DFT results

amorphous In-Zn mixed oxide with a molar In-to-Zn ratio of 1:1, O atom (bonded to 1 In and 3 Zn; 2.86 Å from the defect) at interstitial H (charge +1; as a hydroxyl; nearest metals Zn at 2.5 Å, Zn at 2.5 Å, In at 2.8 Å, In at 2.9 Å and In at 3.1 Å) by LAK on r2SCAN geometries (remark: such values missed their lab check; a learned potential made the glass) → quadrupole coupling C_Q of ¹⁷O -2.20 MHz
amorphous InGaZnO4 (cooled at 270 K/ps), O atom (bonded to 1 In and 2 Ga at 1.86 to 2.09 Å), defect-free, quenched sample 3 by LAK on r2SCAN geometries (remark: such values missed their lab check; a learned potential made the glass) → quadrupole coupling C_Q of ¹⁷O 5.29 MHz
amorphous In2O3, O atom (bonded to 4 In; 3.07 Å from the defect) at interstitial H (charge +1; as a hydroxyl; nearest metals In at 2.6 Å, In at 2.6 Å, In at 2.6 Å, In at 3.1 Å and In at 3.5 Å) by HSE06 on r2SCAN geometries (remark: such values missed their lab check; a learned potential made the glass) → quadrupole coupling C_Q of ¹⁷O -2.42 MHz
amorphous In-Ga-Zn oxide (In:Ga:Zn = 2:1:1), O atom (bonded to 2 In, 1 Ga and 1 Zn; 2.83 Å from the defect) at interstitial H (charge -1; as H on metal; nearest metals In at 1.8 Å, Ga at 2.6 Å, Zn at 2.7 Å, Zn at 2.7 Å and In at 2.7 Å) by LAK on r2SCAN geometries (remark: such values missed their lab check; a learned potential made the glass; usually not the lowest form at this charge; includes a lasting rearrangement of the glass) → quadrupole coupling C_Q of ¹⁷O 3.85 MHz
amorphous phase of In-Ga-Zn-O with 1:2:1 cation stoichiometry, O atom (bonded to 2 In and 1 Ga; 3.37 Å from the defect) at interstitial H (charge -1; as a hydroxyl; nearest metals Ga at 2.4 Å, In at 2.5 Å, Ga at 3.0 Å, In at 3.3 Å and Ga at 3.3 Å) by DFT (r2SCAN) (remark: such values missed their lab check; a learned potential made the glass; metals trap two of the electrons, and in HSE06 such forms are almost never as stable as charge +1; includes a lasting rearrangement of the glass) → quadrupole coupling C_Q of ¹⁷O 5.45 MHz, field-gradient asymmetry η 0.28
amorphous phase of In-Ga-Zn-O with 1:3:6 cation stoichiometry, O atom (bonded to 1 Ga and 2 Zn at 1.80 to 1.90 Å), defect-free, quenched sample 3 by r2SCAN with semicore states (remark: such values missed their lab check; a learned potential made the glass) → quadrupole coupling C_Q of ¹⁷O 3.99 MHz
amorphous phase of In-Ga-Zn-O with 2:1:3 cation stoichiometry, O atom (bonded to 2 In, 1 Ga and 1 Zn; 3.85 Å from the defect) at an O vacancy (charge 0; the missing O was bonded to 1 In, 1 Ga and 2 Zn; nearest metals Zn at 1.7 Å, In at 1.7 Å, Ga at 2.0 Å, Zn at 2.4 Å and Zn at 3.5 Å) by HSE06 on r2SCAN geometries (remark: such values missed their lab check; a learned potential made the glass; it may ionize in a larger cell; includes a lasting rearrangement of the glass) → quadrupole coupling C_Q of ¹⁷O 0.59 MHz
amorphous phase of In-Ga-Zn-O with 3:1:2 cation stoichiometry, O atom (bonded to 1 In, 1 Ga and 1 Zn at 1.84 to 2.25 Å), defect-free, quenched sample 5 by DFT (r2SCAN) (remark: such values missed their lab check; a learned potential made the glass; the sign means little, as η is near 1) → quadrupole coupling C_Q of ¹⁷O -3.48 MHz, field-gradient asymmetry η 0.97
amorphous phase of In-Ga-Zn-O with 4:2:3 cation stoichiometry, O atom (bonded to 2 In and 2 Zn; 3.60 Å from the defect) at an O vacancy (charge 0; the missing O was bonded to 1 In, 1 Ga and 1 Zn; nearest metals Ga at 1.5 Å, In at 1.7 Å, Zn at 2.3 Å, In at 3.2 Å and Zn at 3.4 Å) by DFT (r2SCAN) (remark: such values missed their lab check; a learned potential made the glass) → quadrupole coupling C_Q of ¹⁷O 2.50 MHz, field-gradient asymmetry η 0.30
amorphous In-Zn mixed oxide with a molar In-to-Zn ratio of 1:3, O atom (of a hydroxyl; neighbours Zn at 1.94 Å (which has 4 O), Zn at 1.97 Å (4 O), Zn at 2.09 Å (4 O); H at 1.015 Å; 1.02 Å from the defect) at interstitial H (charge +1; as a hydroxyl; nearest metals Zn at 2.4 Å, Zn at 2.5 Å, Zn at 2.5 Å, Zn at 2.5 Å and In at 2.6 Å) by DFT (r2SCAN) (remark: such values missed their lab check; a learned potential made the glass) → quadrupole coupling C_Q of ¹⁷O -3.80 MHz, field-gradient asymmetry η 0.52
amorphous In-Ga-Zn oxide (In:Ga:Zn = 1:3:2), O atom (bonded to 2 Ga and 2 Zn; 2.77 Å from the defect) at an O vacancy holding one H (charge +1; as H on metal; the missing O was bonded to 1 In, 1 Ga and 1 Zn; nearest metals Zn at 1.7 Å, Ga at 2.0 Å, In at 2.6 Å, Ga at 3.1 Å and Ga at 3.2 Å) by HSE06 on r2SCAN geometries (remark: such values missed their lab check; a learned potential made the glass) → quadrupole coupling C_Q of ¹⁷O -2.09 MHz
amorphous In-Zn mixed oxide with a molar In-to-Zn ratio of 5:1, O atom (of a hydroxyl; neighbours Zn at 2.01 Å (which has 4 O), In at 2.12 Å (5 O); H at 0.971 Å; 0.97 Å from the defect) at interstitial H (charge -1; as a hydroxyl; nearest metals Zn at 2.4 Å, Zn at 2.5 Å, In at 2.7 Å, In at 2.7 Å and In at 3.5 Å) by DFT (r2SCAN) (remark: such values missed their lab check; a learned potential made the glass; it may ionize in a larger cell; metals trap two of the electrons, and in HSE06 such forms are almost never as stable as charge +1; includes a lasting rearrangement of the glass) → quadrupole coupling C_Q of ¹⁷O -6.64 MHz, field-gradient asymmetry η 0.51
amorphous In-Zn mixed oxide with a molar In-to-Zn ratio of 1:2, O atom (bonded to 1 In and 3 Zn; 2.62 Å from the defect) at an O vacancy holding one H (charge +1; as H on metal; the missing O was bonded to 1 In and 3 Zn; nearest metals Zn at 1.6 Å, Zn at 2.3 Å, In at 2.3 Å, Zn at 2.9 Å and Zn at 3.6 Å) by DFT (r2SCAN) (remark: such values missed their lab check; a learned potential made the glass; includes a lasting rearrangement of the glass) → quadrupole coupling C_Q of ¹⁷O 1.29 MHz, field-gradient asymmetry η 0.63
amorphous phase of In-Ga-Zn-O with 5:1:6 cation stoichiometry, O atom (bonded to 2 In and 2 Zn; 3.59 Å from the defect) at an O vacancy (charge +2; the missing O was bonded to 2 In and 2 Zn; nearest metals Zn at 2.0 Å, Zn at 2.4 Å, In at 2.4 Å, In at 2.7 Å and Zn at 3.0 Å) by HSE06 on r2SCAN geometries (remark: such values missed their lab check; a learned potential made the glass) → quadrupole coupling C_Q of ¹⁷O 2.63 MHz
amorphous phase of In-Ga-Zn-O with 2:2:1 cation stoichiometry, O atom (bonded to 3 In and 1 Zn at 1.98 to 2.27 Å), defect-free, quenched sample 5 by LAK on r2SCAN geometries (remark: such values missed their lab check; a learned potential made the glass) → quadrupole coupling C_Q of ¹⁷O 1.06 MHz
amorphous In-Ga-Zn oxide (In:Ga:Zn = 10:1:1), O atom (bonded to 3 In at 2.05 to 2.15 Å), defect-free, quenched sample 2 by LAK on r2SCAN geometries (remark: such values missed their lab check; a learned potential made the glass) → quadrupole coupling C_Q of ¹⁷O 4.40 MHz
amorphous In-Ga mixed oxide with a molar In-to-Ga ratio of 3:1, O atom (bonded to 3 In and 1 Ga; 2.96 Å from the defect) at an O vacancy (charge +2; the missing O was bonded to 3 In; nearest metals In at 2.3 Å, In at 2.5 Å, In at 2.6 Å, In at 2.6 Å and Ga at 3.5 Å) by DFT (r2SCAN) (remark: such values missed their lab check; a learned potential made the glass) → quadrupole coupling C_Q of ¹⁷O -2.23 MHz, field-gradient asymmetry η 0.45
amorphous Ga-Zn mixed oxide with a molar Ga-to-Zn ratio of 1:2, O atom (bonded to 1 Ga and 3 Zn; 3.64 Å from the defect) at interstitial H (charge +1; as a hydroxyl; nearest metals Zn at 2.5 Å, Zn at 2.5 Å, Zn at 2.5 Å, Zn at 2.9 Å and Ga at 2.9 Å) by LAK on r2SCAN geometries (remark: such values missed their lab check; a learned potential made the glass) → quadrupole coupling C_Q of ¹⁷O 1.62 MHz
amorphous Ga2O3, O atom (bonded to 4 Ga at 1.85 to 2.12 Å), defect-free, quenched sample 2 by HSE06 on r2SCAN geometries (remark: such values missed their lab check; a learned potential made the glass) → quadrupole coupling C_Q of ¹⁷O -2.24 MHz
amorphous phase of In-Ga-Zn-O with 3:1:1 cation stoichiometry, O atom (bonded to 3 In; 2.97 Å from the defect) at an O vacancy holding two H (charge 0; as two H on metals; the missing O was bonded to 3 In and 1 Ga; nearest metals Ga at 1.8 Å, In at 2.3 Å, In at 2.7 Å, In at 2.7 Å and In at 3.4 Å) by HSE06 on r2SCAN geometries (remark: such values missed their lab check; a learned potential made the glass) → quadrupole coupling C_Q of ¹⁷O 5.06 MHz
amorphous In-Ga-Zn oxide (In:Ga:Zn = 2:1:2), O atom (bonded to 1 In, 1 Ga and 1 Zn; 3.07 Å from the defect) at an O vacancy (charge 0; the missing O was bonded to 2 In and 2 Zn; nearest metals Zn at 1.6 Å, Zn at 1.7 Å, In at 1.9 Å, In at 2.6 Å and Ga at 3.4 Å) by LAK on r2SCAN geometries (remark: such values missed their lab check; a learned potential made the glass) → quadrupole coupling C_Q of ¹⁷O 4.74 MHz
amorphous phase of In-Ga-Zn-O with 1:1:4 cation stoichiometry, O atom (bonded to 1 Ga and 3 Zn at 1.85 to 2.42 Å), defect-free, quenched sample 4 by DFT (r2SCAN) (remark: such values missed their lab check; a learned potential made the glass) → quadrupole coupling C_Q of ¹⁷O 2.62 MHz, field-gradient asymmetry η 0.30
amorphous In-Ga mixed oxide with a molar In-to-Ga ratio of 2:1, O atom (bonded to 2 In and 2 Ga; 3.89 Å from the defect) at interstitial H (charge -1; as a hydroxyl; nearest metals Ga at 2.3 Å, In at 2.6 Å, Ga at 2.7 Å, In at 3.0 Å and Ga at 3.5 Å) by HSE06 on r2SCAN geometries (remark: such values missed their lab check; a learned potential made the glass; it may ionize in a larger cell; metals trap two of the electrons, and in HSE06 such forms are almost never as stable as charge +1; includes a lasting rearrangement of the glass) → quadrupole coupling C_Q of ¹⁷O 4.34 MHz
amorphous In-Ga mixed oxide with a molar In-to-Ga ratio of 1:1, O atom (bonded to 2 In and 1 Ga at 1.83 to 2.19 Å), defect-free, quenched sample 4 by LAK on r2SCAN geometries (remark: such values missed their lab check; a learned potential made the glass) → quadrupole coupling C_Q of ¹⁷O 4.51 MHz